First-principles data

- CoSi2 (space group Fm-3m, No. 225), nickel atoms randomly occupying cobalt lattice sites, 25.1 per 100 lattice sites, or 75% of the Co sites: r2SCAN on PBEsol geometries estimated relative weight of Co states in the Fermi-level PDOS 18 %, estimated relative weight of Si states in the Fermi-level PDOS 33 %, estimated relative weight of Ni states in the Fermi-level PDOS 50 %
- Ta (space group Im-3m, No. 229), rhenium atoms randomly occupying tantalum lattice sites, 12.0 per 100 lattice sites: r2SCAN on PBEsol geometries estimated relative weight of Ta states in the Fermi-level PDOS 94 %, estimated relative weight of Re states in the Fermi-level PDOS 6 %